r2SCAN predicts that the (210) surface plane of CsF<sub>2</sub>O<sub>2</sub>P [Pnma] has an IP of 7.1 eV.
revTPSS predicts that C<sub>3</sub>Nb<sub>2</sub>Zr [P-3m1] has a ρ of 7.41 g/cc and a DOS(E<sub>F</sub>) of 0.30 per eV per atom.
r2SCAN+rVV10 predicts that HgAsP [R3m] has a mean atomic volume of 25 Å³ per atom.
Boltzmann equation in r2SCAN+rVV10 gives O<sub>3</sub>SnZr [R-3] a Wigner coherence term as a fraction of the total lattice thermal conductivity at 300 K (r2SCAN, Boltzmann transport) of 2.00 %, a mean fractional phonon linewidth at T = 300 K from r²SCAN Boltzmann transport calculations of 2.10 % and a lattice thermal conductivity (κ<sub>xx</sub> + κ<sub>yy</sub> + κ<sub>zz</sub>)/3 at 300 K (r2SCAN, BTE) of 10.98 W m⁻¹ K⁻¹.
r2SCAN gives BiMgO<sub>3</sub> [P2<sub>1</sub>/c] a compression modulus of 140 GPa.
DD-r2SCANH with spin-orbit coupling predicts that CdHgMg<sub>2</sub>S<sub>4</sub> [I-42m] has a theoretical bandgap of 3.2 eV.
r2SCAN gives Mg<sub>2</sub>O<sub>8</sub>Ti<sub>3</sub> [P31c] a r2SCAN-calculated ε<sub>inf</sub> of 4.47.
r2SCAN+rVV10 predicts that the (11-20) surface plane of Mg<sub>4</sub>S<sub>5</sub>Zn [R3m] has a surface energy of 0.7 J/m2.
r2SCAN gives Mg<sub>4</sub>Se<sub>5</sub>Zn [P2<sub>1</sub>] a mean atomic volume of 26 Å³ per atom.
phonons alone in r2SCAN, at 300 K gives Ag<sub>2</sub>Sc [I4/mmm] an electron MFP at 300 K (r²SCAN, incl. SOC correction if any) of 19.0 nm and an intrinsic (phonon-limited) resistivity ρ<sub>e</sub>-ph at T = 300 K (r²SCAN plus SOC correction, if any) of 9.20 uOhm cm.
r2SCAN predicts that Mg<sub>3</sub>Nb<sub>2</sub>O<sub>8</sub> [I4<sub>1</sub>/a] has a theoretical bandgap of 4.2 eV.
r2SCAN, with independent particles gives N<sub>2</sub>OTi<sub>6</sub> [P-31m] a k<sub>film</sub>(365 nm) of 2.48 and a thin-film refractive index (n) at λ = 365 nm of 2.70.
r2SCAN+rVV10 predicts that Bi<sub>4</sub>Sb<sub>3</sub>Te [Pm] has a compression modulus of 39 GPa.
r2SCAN predicts that the (101) surface plane of Fe<sub>3</sub>Ir [P4/mmm] has a surface energy of 2.7 J/m2.
r2SCAN+rVV10 gives AgCs<sub>2</sub>NbTe<sub>4</sub> [Fddd] a ρ of 5.06 g/cc, an E<sub>hull</sub> (compound itself excluded from the hull) of -17 meV per atom and an E<sub>coh</sub> of 3.51 eV atom⁻¹.
DD-RSH-CAM with spin-orbit coupling gives LiNbO3-type O<sub>3</sub>TiZn [R3c] a theoretical DD-RSH-CAM minimum direct gap minus fundamental gap of 0.09 eV.